Q: What does MACE-MPA-0 (machine-learned potential) give for Ge₃SSeTe [Cm, #8]?
A: The lowest optical-branch frequency at the BZ center (negative for an imaginary mode) is 37.80 cm-1.

Q: What does PET-OMAD-S (machine-learned potential) give for hafnium molybdenum nitride (HfMoN$_2$) [P$\bar{6}$m2, no. 187]?
A: The lowest optical-branch frequency at the BZ center (negative for an imaginary mode) is 124.5 cm-1.

Q: What does PET-OMAD-S (machine-learned potential) give for titanium niobium nitride (Ti$_5$NbN$_6$) [C2/m, no. 12]?
A: The lowest optical-branch frequency at the BZ center (negative for an imaginary mode) is 101.5 cm-1.

Task: estimate the PET-MAD-S 1.6 (machine-learned potential) result for hafnium zirconium nitride (Hf$_3$Zr$_2$N$_5$) [C2/m, no. 12].
Answer: lowest optical-branch frequency at the BZ center (negative for an imaginary mode) 103.8 cm-1